{"compound": "ordered In0.2Sc0.8N", "space_group": "I4/m", "system": "+0.75% biaxial strain parallel to (001)", "method": "PBEsol", "electron effective mass [m0]": 0.57}
{"compound": "Cu1 Mn1 Na1 Se1 Te1", "space_group": "P3m1", "method": "PBEsol+DMFT", "maximum long-time d-shell magnetic moment in the paramagnetic phase [Bohr magnetons]": 4.747, "max. d-shell μ_inst [Bohr magnetons]": 4.774}
{"compound": "niobium sulfide (NbS2)", "space_group": "P6_3/mmc", "method": "r²SCAN+D3(BJ)", "N(E) within ~0.4 eV of E_F [states/eV per atom]": 0.573}
{"compound": "Pb", "space_group": "Pm-3n", "method": "HSE06", "theoretical bandgap energy [eV]": 0.00, "experiment": "Pb (phase not stated): band gap 0 eV (a metal, no gap)"}